First-principles data

Crystal	Symmetry	Functional	Remark	Energy relative to the composition-weighted average of HfTeS4 and HfSeS4 in their C2/m forms [meV/atom]
Hf2TeSeS8	P-1	optB88-vdW	doubtful: it includes the strain energy of another functional's geometry	4.167